compound & symmetry & case & theory & remark & result \\
\hline
bcc W & - & vacancy-mediated W self-diffusion, path: a nearest-neighbour hop & PBEsol & this method missed its lab check & migration volume (positive if pressure raises the barrier) 0.6 Å³; slope of the migration barrier with tensile biaxial strain in the (110) plane (minimum over orientations) -71 meV/%; slope of the migration barrier with tensile biaxial strain in the (110) plane (maximum over orientations) 44 meV/%; slope of the migration barrier with tensile strain under uniaxial stress along [100] -5 meV/% \\
cubic AlAs & - & migration of the B interstitial, path: the lowest for long-range travel, charge +1 & HSE06 & a rival form or path lies close; not checked against measurements & migration volume (positive if pressure raises the barrier) -9.9 Å³; slope of the migration barrier with tensile biaxial strain in the (001) plane (minimum over orientations) 31 meV/%; slope of the migration barrier with tensile biaxial strain in the (001) plane (maximum over orientations) 58 meV/%; slope of the migration barrier with tensile strain under uniaxial stress along [110] (minimum over orientations) 12 meV/%; slope of the migration barrier with tensile strain under uniaxial stress along [110] (maximum over orientations) 28 meV/% \\
Al & Fm-3m & N migration by the interstitial mechanism, path: the lowest for long-range travel & RPBE & the same calculation in PBEsol missed its lab check & migration volume (positive if pressure raises the barrier) -0.2 Å³; slope of the migration barrier with tensile biaxial strain in the (111) plane (minimum over orientations) -11 meV/%; slope of the migration barrier with tensile biaxial strain in the (111) plane (maximum over orientations) 13 meV/%; slope of the migration barrier with tensile strain under uniaxial stress along [100] (minimum over orientations) -20 meV/%; slope of the migration barrier with tensile strain under uniaxial stress along [100] (maximum over orientations) 41 meV/% \\
bixbyite In$_2$O$_3$ & Ia$\bar{3}$ & migration of the $\mathrm{Ca_{In}}$–$\mathrm{v_{In}}$ pair, path: the lowest for long-range travel, charge -4 & PBEsol & the pair may not be bound; a rival form or path lies close; not checked against measurements & migration volume (positive if pressure raises the barrier) -0.6 Å³; slope of the migration barrier with tensile biaxial strain in the (001) plane (minimum over orientations) -57 meV/%; slope of the migration barrier with tensile biaxial strain in the (001) plane (maximum over orientations) 98 meV/%; slope of the migration barrier with tensile strain under uniaxial stress along [110] (minimum over orientations) -35 meV/%; slope of the migration barrier with tensile strain under uniaxial stress along [110] (maximum over orientations) 91 meV/% \\
HfO2 & Pca21 & Ca migration by the interstitial mechanism, path: the lowest for long-range travel along one line, charge +2 & PBEsol & depends on the cell's size; a rival form or path lies close; not checked against measurements & migration volume (positive if pressure raises the barrier) 4.2 Å³; slope of the migration barrier with tensile biaxial strain in the (001) plane -185 meV/%; slope of the migration barrier with tensile strain under uniaxial stress along [100] -158 meV/% \\
monoclinic ZrO$_2$ & P2$_1$/c & migration of the In interstitial, path: the lowest for long-range travel within one plane, charge +3 & r2SCAN & a rival form or path lies close; not checked against measurements & migration volume (positive if pressure raises the barrier) 10.8 Å³; slope of the migration barrier with tensile biaxial strain in the (001) plane -54 meV/%; slope of the migration barrier with tensile strain under uniaxial stress along [100] -56 meV/% \\
hexagonal La2O3 & P-3m1 & F migration by the vacancy mechanism, path: the lowest for long-range travel within one plane, on O's site, paired with a vacancy of O, charge +3 & r2SCAN & the pair may not be bound; a rival form or path lies close; not checked against measurements & migration volume (positive if pressure raises the barrier) 4.3 Å³; slope of the migration barrier with tensile biaxial strain in the (001) plane -52 meV/%; slope of the migration barrier with tensile strain under uniaxial stress along [100] (minimum over orientations) -24 meV/%; slope of the migration barrier with tensile strain under uniaxial stress along [100] (maximum over orientations) -1 meV/% \\
bixbyite Sc$_2$O$_3$ & - & migration of the $\mathrm{N_{O}}$–$\mathrm{v_{O}}$ pair, path: the lowest for long-range travel, charge +1 & HSE06 & a rival form or path lies close; not checked against measurements & migration volume (positive if pressure raises the barrier) 4.2 Å³; slope of the migration barrier with tensile biaxial strain in the (001) plane (minimum over orientations) -141 meV/%; slope of the migration barrier with tensile biaxial strain in the (001) plane (maximum over orientations) 6 meV/%; slope of the migration barrier with tensile strain under uniaxial stress along [110] (minimum over orientations) -92 meV/%; slope of the migration barrier with tensile strain under uniaxial stress along [110] (maximum over orientations) 22 meV/% \\
4H-SiC & - & migration of the O interstitial, path: the lowest for long-range travel within one plane, charge 0 & HSE06 & a rival form or path lies close; not checked against measurements & migration volume (positive if pressure raises the barrier) 0.3 Å³; slope of the migration barrier with tensile biaxial strain in the (001) plane -306 meV/%; slope of the migration barrier with tensile strain under uniaxial stress along [100] (minimum over orientations) -147 meV/%; slope of the migration barrier with tensile strain under uniaxial stress along [100] (maximum over orientations) -109 meV/% \\
rock-salt TiC & Fm$\bar{3}$m & migration of the $\mathrm{B_{C}}$–$\mathrm{v_{C}}$ pair, path: the lowest for long-range travel & PBEsol & a rival form or path lies close; not checked against measurements & migration volume (positive if pressure raises the barrier) 4.5 Å³; slope of the migration barrier with tensile biaxial strain in the (001) plane (minimum over orientations) -185 meV/%; slope of the migration barrier with tensile biaxial strain in the (001) plane (maximum over orientations) -83 meV/%; slope of the migration barrier with tensile strain under uniaxial stress along [100] (minimum over orientations) -77 meV/%; slope of the migration barrier with tensile strain under uniaxial stress along [100] (maximum over orientations) 6 meV/% \\
MgO & Fm-3m & Ni migration by the vacancy mechanism, path: the lowest for long-range travel, on Mg's site, paired with a vacancy of Mg, charge -2 & r2SCAN & a rival form or path lies close; not checked against measurements & migration volume (positive if pressure raises the barrier) 5.2 Å³ \\
fcc Ag & - & migration of the $\mathrm{Ti_{Ag}}$–$\mathrm{v_{Ag}}$ pair, path: the lowest for long-range travel & PBEsol & a rival form or path lies close; this method missed its lab check & migration volume (positive if pressure raises the barrier) 2.2 Å³; slope of the migration barrier with tensile biaxial strain in the (111) plane (minimum over orientations) -27 meV/%; slope of the migration barrier with tensile biaxial strain in the (111) plane (maximum over orientations) -9 meV/%; slope of the migration barrier with tensile strain under uniaxial stress along [100] (minimum over orientations) -64 meV/%; slope of the migration barrier with tensile strain under uniaxial stress along [100] (maximum over orientations) 29 meV/% \\